Calculated properties

BaZnO2 (Cmcm), -1% biaxial strain in the (001) plane by PET-OMAD-S (machine-learned potential) → ΔE vs. the undeformed cell 2.182 meV atom⁻¹, mean in-plane stress σ∥ (positive = tensile) -2.322 GPa
hcp ruthenium (P63/mmc), +2% [1-100] uniaxial strain by EAM (force field) → ΔE vs. the undeformed cell 5.576 meV atom⁻¹, uniaxial normal stress (compression negative) 5.630 GPa